HSE06 run on monoclinic (P21/c) Hf0.25Zr0.75O2 with Ca on 6.25% of the cation sites and compensating vacancies on 3.12% of the O sites, stress-free, one quasi-random Zr23Hf7Ca2O62 cell (remark: not checked against measurements) finished: calculated bandgap (counting any defect levels) = 5.29 eV
r2SCAN run on WN (tungsten mononitride) (space group Pm-3m), Be dopant on a W site (Be_W) (remark: not checked against measurements) finished: defect formation energy of dissolved Be, chemical potentials fixed by bulk Be and bulk W = 2.03 eV
HSE06 run on a Si vacancy near the interface of Si3N4 on Si(111), 1.7 Å into the Si from interface 1, at a site bonded to 4 Si (remark: one site in one model; this method missed its lab check) finished: isotropic part of the 29Si hyperfine tensor at the atom with the largest spin, charge state -1 = -281.3 MHz
r2SCAN+rVV10 run on bare Pd(111) surface, reaction H2O → OH* + H* (dissociative adsorption), 1.05 nm² surface cell (remark: r2SCAN+rVV10's magnetism here may be an artefact) finished: zero-point vibrational energy (ZPVE) correction to the barrier height, measured from the adsorbed state = -0.21 eV, zero-point correction to ETS, with the separated reactants as the zero of energy = -0.14 eV, zero-point vibrational energy (ZPVE) correction to the adsorption energy of the reactant before it reacts = 0.07 eV, zero-point energy correction to the reaction energy from the separated reactants to the product = -0.06 eV
PBEsol run on TiO2/HfO2 superlattice (anatase structure, (001) orientation), alternating 5 and 1 cation layers, zero stress, C2, axes of the ideal anatase cell, a ≤ b (remark: not checked against measurements; its symmetry isn't settled) finished: lattice parameter a = 3.810 Å, lattice constant b = 3.810 Å, c lattice parameter = 9.714 Å, formula unit volume Vfu = 35.26 Å³, greatest deviation of any interaxial angle from 90° = 0.1 degrees
r2SCAN on r2SCAN+rVV10 geometries run on amorphous-phase InGaZnO4, reaction In-O + HF → In-F + H-O of one molecule with one In-O bond, at one 2.1 Å bond picked for a low product, with the attacked In bonded to 5 O, and the leaving O to 2 In and 2 Zn at angles of 101°, 119° and 128° to the bond (remark: the same calculation in r2SCAN+rVV10 missed its lab check on reaction energies; a learned potential made the glass; the search is unsure in glasses with a metal; the molecule falls apart with no barrier; the attacked bond doesn't fully break) finished: reaction energy ΔE referenced to the isolated molecule and the bare glass, negative if favorable = -1.11 eV
r2SCAN on HSE06 geometries run on C-type yttria, complex formed by interstitial O and interstitial O (O_i–O_i), charge +1, spin 1/2, about C1 symmetry, nucleus: O with 1 O at 1.46 Å and 3 Y at 2.23 to 2.43 Å, part of the defect, 2.72 Å from the atom with the most spin (remark: in a test radical the isotropic part was over 25% off the all-electron value) finished: isotropic part of the ¹⁷O hyperfine tensor = 1.36 MHz, anisotropic part b of the ¹⁷O hyperfine interaction (A∥ = a_iso + 2b) = -1.37 MHz
harmonic transition-state theory on rev-vdW-DF2 run on Co(CH2CCH2)(CO)3* dissociation into Co(CH2CCH2)(CO)2* and CO* on Co(0001) (remark: this method missed its lab check on barriers; a ligand is bound by another atom than usual) finished: log10 of the forward rate coefficient in s⁻¹ at 200 °C = 11.8, log10 of the forward rate coefficient in s⁻¹ at 300 °C = 12.1, log10 of the forward rate coefficient in s⁻¹ at 400 °C = 12.3
harmonic transition-state theory on r2SCAN+rVV10//rev-vdW-DF2 run on elementary step (CH3)2NNH2* → N(CH3)2* + NH2* over Ru(0001) in the presence of 9.8 preadsorbed CO species per nm², surface cell area 1.02 nm² (remark: the same calculation in rev-vdW-DF2 missed its lab check on clean surfaces' barriers; the layer rearranges into a higher form than its reference, and a lower one may exist; may be too fast, as any rise to the separated fragments isn't counted) finished: log10 of the forward rate coefficient in s⁻¹ at 200 °C = 2.0, log10 of the forward rate coefficient in s⁻¹ at 300 °C = 4.0, log10 of the forward rate coefficient in s⁻¹ at 400 °C = 5.4
ωB97M-V with measured sublimation enthalpies and rev-vdW-DF2's formation energy of the solid run on reaction MoI4(g) + 2 Si2H6(g) → MoSi2(s) + 2 SiI2(g) + 6 H2(g) (remark: this method missed its lab check) finished: heat of reaction at 298 K (ΔH) = -2.15 eV
ωB97X-D3(BJ) run on product complex of the gas-phase protonolysis Sn(N(CH3)2)4 + HI → Sn(N(CH3)2)3I + HN(CH3)2, multiplicity: singlet finished: entropy relative to the separated reactants at 298 K and 1 bar = -148.1 J/(mol K), net charge of the first reactant fragment from Hirshfeld population analysis = 0.05 e
PBEsol on HSE06 geometries run on HfO2 (space group Pca21), Si on Hf's site next to Y on Hf's site, charge 0, spin 1/2, about C1 symmetry, nucleus: Si with 4 O at 1.67 to 1.71 Å, part of the defect, 2.77 Å from the atom with the most spin (remark: a lower, rearranged state exists; the electron may be partly the host's own; the isotropic part lacks core polarization) finished: Fermi-contact hyperfine coupling a for silicon-29 = 3.06 MHz, b(²⁹Si) (A∥ = a + 2b) = -0.39 MHz